{"formula": "MgIr2Zn3Si2", "sg": "P3m1", "xc": "DFT (r2SCAN)", "G [GPa]": 73.8, "Young's modulus E [GPa]": 191, "Poisson ratio (ν)": 0.29, "theoretical density [g/cm³]": 9.11, "B [GPa]": 146, "universal anisotropy index (5G_V/G_R + K_V/K_R − 6)": 0.45}
{"formula": "V2Zn3", "sg": "I4/mmm", "xc": "DFT (r2SCAN)", "G [GPa]": 63.4, "Young's modulus E [GPa]": 160, "Poisson ratio (ν)": 0.26, "theoretical density [g/cm³]": 7.15, "B [GPa]": 113, "universal anisotropy index (5G_V/G_R + K_V/K_R − 6)": 2.2}